{"formula": "Nb₂V₂C₃", "sg": "R3m", "xc": "r2SCAN+rVV10+SOC", "mean density of states in a window of roughly ±0.2 eV centred on E_F [states/eV per atom]": 0.547}
{"formula": "Nb₄B₂SnAs", "sg": "P6̄m2", "xc": "r2SCAN", "mean density of states in a window of roughly ±0.2 eV centred on E_F [states/eV per atom]": 0.379}
{"formula": "ZrIrCoAl", "sg": "F4̄3m", "xc": "optB86b-vdW+SOC", "mean density of states in a window of roughly ±0.2 eV centred on E_F [states/eV per atom]": 0.382, "largest local spin magnetic moment μ_spin [μ_B]": 0.943, "maximum on-site orbital magnetic moment (absolute value) [μ_B]": 0.016}
{"formula": "Ga₂AlPSb₂", "sg": "P3m1", "case": "+1.5% uniaxial strain along [1-100], other dimensions held", "xc": "r2SCAN-L", "mean density of states in a window of roughly ±0.2 eV centred on E_F [states/eV per atom]": 0.037}
{"formula": "Sr₂ZrAlO₆", "sg": "Fm3̄m", "xc": "SCAN", "mean density of states in a window of roughly ±0.2 eV centred on E_F [states/eV per atom]": 0.448}
{"formula": "TiSn", "sg": "P63/mmc", "xc": "MS2", "mean density of states in a window of roughly ±0.2 eV centred on E_F [states/eV per atom]": 0.527, "mean carrier speed at the Fermi energy [10⁵ m/s]": 3.261}
{"formula": "Mn₃Si", "sg": "P6₃/mmc", "case": "on the lattice of Mn3Ge", "measured": "unstrained Mn3Si (Heusler type, Fm-3m): ordered moment 2 μB (for Mn, Mn I site, approximate)", "xc": "vdW-DF2", "mean density of states in a window of roughly ±0.2 eV centred on E_F [states/eV per atom]": 1.096, "spin polarization around the Fermi energy [%]": 14.06, "largest local spin magnetic moment μ_spin [μ_B]": 1.623}
{"formula": "Au5Sn", "sg": "R32", "xc": "rev-vdW-DF2", "mean density of states in a window of roughly ±0.2 eV centred on E_F [states/eV per atom]": 0.285}
{"formula": "Au₃GeS₄", "sg": "I4̄2m", "xc": "PBEsol", "mean density of states in a window of roughly ±0.2 eV centred on E_F [states/eV per atom]": 0.554}
{"formula": "TaTiSiC₃", "sg": "P3m1", "xc": "PBEsol", "mean density of states in a window of roughly ±0.2 eV centred on E_F [states/eV per atom]": 0.360, "G_Hill [GPa]": 62.49, "Young's modulus (Voigt–Reuss–Hill average) [GPa]": 169.4, "c11 [GPa]": 330.4, "c12 [GPa]": 127.3, "c13 [GPa]": 121.9}
{"formula": "PdAg₈", "sg": "I4/mmm", "xc": "HSE06", "mean density of states in a window of roughly ±0.2 eV centred on E_F [states/eV per atom]": 0.219}
{"formula": "CoMoN₂", "sg": "P6₃mc", "xc": "LDA", "mean density of states in a window of roughly ±0.2 eV centred on E_F [states/eV per atom]": 0.715, "spin polarization around the Fermi energy [%]": -27.52, "largest local spin magnetic moment μ_spin [μ_B]": 0.590}
{"formula": "Sc2C", "sg": "P63/mmc", "xc": "PBEsol", "mean density of states in a window of roughly ±0.2 eV centred on E_F [states/eV per atom]": 0.905, "polarization-averaged intraband plasma energy [eV]": 2.325, "ω_p (basal plane) [eV]": 2.779, "ħω_p,c [eV]": 0.875, "⟨ρλ⟩ (orientational average) [10⁻¹⁶ Ω m²]": 17.64, "ρ_0λ within the basal plane [10⁻¹⁶ Ω m²]": 12.30}
{"formula": "ScGeSe3", "sg": "Cmc21", "case": "+1% biaxial strain in the (010) plane", "xc": "OFR2", "mean density of states in a window of roughly ±0.2 eV centred on E_F [states/eV per atom]": 0.264}
{"formula": "AuSnSb", "sg": "P3m1", "case": "at 1.5 GPa", "xc": "HSE06", "mean density of states in a window of roughly ±0.2 eV centred on E_F [states/eV per atom]": 0.374, "mean carrier speed at the Fermi energy [10⁵ m/s]": 12.91}
{"formula": "Sc₂FePd", "sg": "P4/mmm", "xc": "HISS", "mean density of states in a window of roughly ±0.2 eV centred on E_F [states/eV per atom]": 0.185, "mean carrier speed at the Fermi energy [10⁵ m/s]": 6.889}
{"formula": "kesterite-type Cu₂NiSnS₄", "xc": "PBEsol", "mean density of states in a window of roughly ±0.2 eV centred on E_F [states/eV per atom]": 0.698, "spin polarization around the Fermi energy [%]": -14.37, "largest local spin magnetic moment μ_spin [μ_B]": 0.378}
{"formula": "Nb₂Ru", "sg": "P3̄m1", "case": "at 4 GPa", "xc": "LDA", "mean density of states in a window of roughly ±0.2 eV centred on E_F [states/eV per atom]": 0.492}
{"formula": "Mo₃AlGa₂Sb₃", "sg": "Fmm2", "case": "-2.4% biaxial strain in the (100) plane, other dimensions held", "xc": "HSE06", "mean density of states in a window of roughly ±0.2 eV centred on E_F [states/eV per atom]": 0.055, "strain-induced change in total energy [meV atom⁻¹]": 27.80, "direction-averaged in-plane stress σ_ip (positive for tension) [GPa]": -11.74}
{"formula": "AuCu₅", "sg": "P4/mmm", "xc": "PBEsol+SOC", "mean density of states in a window of roughly ±0.2 eV centred on E_F [states/eV per atom]": 0.281}
{"formula": "SrCuGa2Sn", "sg": "Imm2", "xc": "LDA", "mean density of states in a window of roughly ±0.2 eV centred on E_F [states/eV per atom]": 0.357}
{"formula": "Zr₃Au₂Cd", "sg": "P4/mmm", "case": "on the lattice of Zr3Au2In", "xc": "r2SCAN+rVV10+SOC", "mean density of states in a window of roughly ±0.2 eV centred on E_F [states/eV per atom]": 1.064}
{"formula": "Sc₃VN₄", "sg": "Cmmm", "xc": "AM05", "mean density of states in a window of roughly ±0.2 eV centred on E_F [states/eV per atom]": 0.415, "spin polarization around the Fermi energy [%]": 37.65, "largest local spin magnetic moment μ_spin [μ_B]": 0.704}
{"formula": "WRu3", "sg": "P4/mmm", "xc": "HSE06", "mean density of states in a window of roughly ±0.2 eV centred on E_F [states/eV per atom]": 0.633, "G_Hill [GPa]": 180.3, "Young's modulus (Voigt–Reuss–Hill average) [GPa]": 461.3, "Poisson's ratio (Hill)": 0.279, "v_L (polycrystal) [km s⁻¹]": 6.364, "polycrystalline transverse sound velocity [km s⁻¹]": 3.523}